DFT results

Compound & Symmetry & Method & Adsorption energy of CO in the random phase approximation [eV] \\
\hline
Sc5ZrN6(111) surface & C2/m, #12 & RPA, on RPBE's structures & -1.11 \\